Computed values

[transition-state theory on r²SCAN+rVV10] H-terminated Ge(111) with one H per top-layer Ge atom, etch step (*Ge)2GeI2 → the surface without it + GeI2(g) (GeI2 leaving; once the site has reacted with 1 HI), periodic surface cell, 1.25 nm² in area (remark: this method missed its lab check on barriers; the products lie above the transition state; the saddle may be that of another motion): log10 of the first-order rate constant k (s⁻¹) for crossing the barrier at 25 °C = -10.9, log10 of the first-order rate constant k (s⁻¹) for crossing the barrier at 250 °C = -0.2, log10 of the first-order rate constant k (s⁻¹) for crossing the barrier at 600 °C = 5.5
[transition-state theory on r²SCAN+rVV10] La₂O₃ (0001) (hexagonal, hydroxylated, 10.0 OH/nm²), reaction O-H* + WF6 → O-WF5* + HF (first ligand exchange), slab model with a 1.20 nm² lateral cell (remark: this method missed its lab check on barriers; a higher saddle may lie on the way; a more strongly bound state lies off this path; other bonds change too): log10(k/s⁻¹) from the adsorbed state at 100 °C = -0.9, log10(k/s⁻¹) from the adsorbed state at 200 °C = 1.6, log10(k/s⁻¹) from the adsorbed state at 300 °C = 3.3, log10(k/s⁻¹) from the adsorbed state at 400 °C = 4.4
[transition-state theory on HSE06-D3(BJ)//r²SCAN+rVV10] α-cristobalite SiO₂(101) surface with 4.9 single silanols/nm², etch step (*O)3Si(CH3) + H2O(g) → (*O)2Si(CH3)(OH) + *OH (H2O breaking the Si-O back bond), simulation box with 1.63 nm² in-plane area (remark: r2SCAN+rVV10 missed its lab check on barriers): log10(k/s⁻¹) for barrier crossing from the adsorbed state at 25 °C = -23.6, log10(k/s⁻¹) for barrier crossing from the adsorbed state at 250 °C = -8.2
[transition-state theory on RPBE//r²SCAN+rVV10] Si(110), with one H on each top Si atom, etch step (*Si)(*SiH)2SiF + HF(g) + NH3(g) → (*SiH)2SiF2 + *SiH + NH3(g) (HF breaking the Si-Si back bond, with NH3 as the proton's relay), 1.25 nm² cell (remark: r2SCAN+rVV10 missed its lab check on barriers; the saddle may be that of another motion; this method's largest rise lies between other states): log10(k/s⁻¹) for barrier crossing from the adsorbed state at 25 °C = -16.8, log10(k/s⁻¹) for barrier crossing from the adsorbed state at 250 °C = -5.0, log10(k/s⁻¹) for barrier crossing from the adsorbed state at 600 °C = 1.2
[transition-state theory on r²SCAN+rVV10] a-InGaZnO₄ at a surface coverage of 6.9 OH/nm², reaction O-SiH(NMe2)2* + H2O → O-SiH(NMe2)(OH)* + HNMe2 (co-reactant's ligand exchange; following O-H* + SiH(NMe2)3 → O-SiH(NMe2)2* + HNMe2; the grafted Si is bonded to one O of the surface), simulation box cross-sectional area: 1.16 nm2 (remark: this method missed its lab check on barriers; a higher saddle may lie on the way; one patch of a glass that a learned potential made): log10(k/s⁻¹) from the adsorbed state at 300 °C = 4.8, log10(k/s⁻¹) from the adsorbed state at 400 °C = 6.0
[transition-state theory on rev-vdW-DF2//r²SCAN+rVV10] otherwise clean Si(001)-2×1, with one Ge atom in the nearest like top site that isn't bonded to the site, reaction SiH2Cl* → SiHCl* + H* (decomposition of an adsorbed fragment; the group's H moves to a surface Si atom that is three or more bonds from its site, and its Si atom bonds to a surface Ge atom that is two bonds from its site) at the two atoms of one dimer (Si-SiH2Cl and Si-Cl), 2.36 nm² cell (remark: r2SCAN+rVV10 missed its lab check on barriers; a bare dimer is flat rather than buckled in some state; a spin crossing wasn't calculated; a structure isn't fully relaxed; the reference surface relaxed to a lower form): base-10 logarithm of the barrier-crossing rate constant in s⁻¹ at 400 °C = 5.1, base-10 logarithm of the barrier-crossing rate constant in s⁻¹ at 600 °C = 6.9, base-10 logarithm of the barrier-crossing rate constant in s⁻¹ at 800 °C = 8.0, base-10 logarithm of the barrier-crossing rate constant in s⁻¹ at 1000 °C = 8.8
[transition-state theory on r²SCAN+rVV10] a-Al₂O₃ with an areal fluorine density of 7.2×10¹⁴ cm⁻², ligand transfer F* + AlCl2(CH3) → Cl* + AlFCl(CH3), which hands Cl to a top Al atom (originally bonded to 2 O and 2 F), periodic surface cell, 1.11 nm² in area (remark: this method missed its lab check on barriers; a higher saddle may lie on the way; one patch of a glass that a learned potential made; the products lie above the transition state; the surface is metastable, as it has a lower form): log10(k/s⁻¹) from the adsorbed state at 150 °C = 4.8, log10(k/s⁻¹) from the adsorbed state at 250 °C = 6.3, log10(k/s⁻¹) from the adsorbed state at 350 °C = 7.3
[transition-state theory on RPBE//r²SCAN+rVV10] uncovered monoclinic WO₃ (001), etch step *OH + *OH → *O + H2O(g) (H2O forming from OH and a neighbouring OH; once the site has reacted with 2 HF), periodic surface cell, 1.08 nm² in area (remark: not checked against measurements; the initial surface may have a lower form; the products lie above the transition state): log10 of the first-order rate constant k (s⁻¹) for crossing the barrier at 25 °C = 1.2, log10 of the first-order rate constant k (s⁻¹) for crossing the barrier at 250 °C = 6.3, log10 of the first-order rate constant k (s⁻¹) for crossing the barrier at 600 °C = 9.0
[transition-state theory on rev-vdW-DF2//r²SCAN+rVV10] β-Si3N4(0001) with 6.0 OH and 6.0 NH per nm², etch step (*N)SiF3 + HCl(g) → *NH + SiClF3(g) (HCl breaking the last Si-N back bond; once the site has reacted with 2 HF), 1.50 nm² cell (remark: r2SCAN+rVV10 missed its lab check on barriers; a higher saddle may lie on the way; a proton is already shared or passed in the adsorbed state; other bonds change too; the reference surface relaxed to a lower form; the surface is metastable, as it has a lower form): log10(k/s⁻¹) for barrier crossing from the adsorbed state at 25 °C = -8.4, log10(k/s⁻¹) for barrier crossing from the adsorbed state at 250 °C = 0.8, log10(k/s⁻¹) for barrier crossing from the adsorbed state at 600 °C = 5.7
[transition-state theory on HSE06-D3(BJ)//r²SCAN+rVV10] otherwise clean GaN(101̄0) surface, reaction SiH3* → SiH2* + H* (decomposition of an adsorbed fragment; the group's H moves to a surface Ga atom that is three or more bonds from its site, and its Si atom bonds to a surface N atom that is two bonds from its site) at two bonded surface atoms (Ga-H and N-SiH3), slab model with a 1.32 nm² lateral cell (remark: r2SCAN+rVV10 missed its lab check on barriers): base-10 logarithm of the barrier-crossing rate constant in s⁻¹ at 700 °C = 5.6, base-10 logarithm of the barrier-crossing rate constant in s⁻¹ at 900 °C = 6.8, base-10 logarithm of the barrier-crossing rate constant in s⁻¹ at 1100 °C = 7.6
[transition-state theory on rev-vdW-DF2//r²SCAN+rVV10] bare Au(111), reaction N2H4 → NHNH2* + H* (dissociative adsorption), 1.16 nm² cell (remark: r2SCAN+rVV10 missed its lab check on barriers): log10(k/s⁻¹) from the adsorbed state at 300 °C = 1.3, log10(k/s⁻¹) from the adsorbed state at 400 °C = 3.1
[transition-state theory on HSE06-D3(BJ)//r²SCAN+rVV10] hydroxylated cubic bixbyite Y₂O₃(111) with 3.1 bridging OH groups per nm², reaction O-H* + InMe3 → O-InMe2* + CH4 (first ligand exchange), slab model with a 1.94 nm² lateral cell (remark: r2SCAN+rVV10 missed its lab check on barriers): log10(k/s⁻¹) from the adsorbed state at 100 °C = -4.6, log10(k/s⁻¹) from the adsorbed state at 200 °C = -0.9, log10(k/s⁻¹) from the adsorbed state at 300 °C = 1.5, log10(k/s⁻¹) from the adsorbed state at 400 °C = 3.2
[transition-state theory on rev-vdW-DF2//r²SCAN+rVV10] adsorbate-free Ge(001)-(2×1), reaction S (adatom) + Ge (top layer) → S (top layer) + Ge (adatom) (an adatom's exchange into the top layer), slab model with a 2.56 nm² lateral cell (remark: not checked against measurements): base-10 logarithm of the barrier-crossing rate constant in s⁻¹ at 300 °C = 5.1, base-10 logarithm of the barrier-crossing rate constant in s⁻¹ at 400 °C = 6.3, base-10 logarithm of the barrier-crossing rate constant in s⁻¹ at 500 °C = 7.2
[transition-state theory on RPBE//r²SCAN+rVV10] otherwise clean GaSb(110) surface, reaction C(CH3)3* → H* + CH2C(CH3)2(g) (β-hydride elimination; the group's β H atom goes to a surface Sb atom that is bonded to its site) at two bonded surface atoms (Ga-C(CH3)3 and bare Sb), slab model with a 1.58 nm² lateral cell (remark: not checked against measurements; a lower path may exist): log10 kIS→TS (k in s⁻¹, IS = start of the path) at 400 °C = 0.2, log10 kIS→TS (k in s⁻¹, IS = start of the path) at 550 °C = 2.6, log10 kIS→TS (k in s⁻¹, IS = start of the path) at 700 °C = 4.3
[transition-state theory on ωB97M-V//r²SCAN+rVV10] otherwise clean AlSb(110) surface, reaction AsH2C(CH3)3(g) + CH3* → AsHC(CH3)3* + CH4(g) (exchange with a surface group; the molecule's H atom bonds to the surface group's C atom, and the rest of the molecule stays on the surface) at a surface Al atom, adjacent Sb-H group, surface supercell of 1.61 nm² (remark: not checked against measurements): log10(k/s⁻¹) from the adsorbed state at 400 °C = 1.5, log10(k/s⁻¹) from the adsorbed state at 550 °C = 3.5, log10(k/s⁻¹) from the adsorbed state at 700 °C = 4.9
[transition-state theory on RPBE//r²SCAN+rVV10] hydroxylated monoclinic HfO2(001), with 7.6 bridging OH per nm², reaction O-H* + O-Mg(C5H5)* → (O)2Mg* + CpH (later ligand exchange; following O-H* + MgCp2 → O-Mg(C5H5)* + CpH; the grafted Mg is bonded to two O and one OH of the surface), 1.06 nm² cell (remark: r2SCAN+rVV10 missed its lab check on barriers; the products lie above the transition state): common logarithm of the barrier-crossing rate coefficient in s⁻¹ at 100 °C = -2.0, common logarithm of the barrier-crossing rate coefficient in s⁻¹ at 200 °C = 1.0, common logarithm of the barrier-crossing rate coefficient in s⁻¹ at 300 °C = 3.0, common logarithm of the barrier-crossing rate coefficient in s⁻¹ at 400 °C = 4.4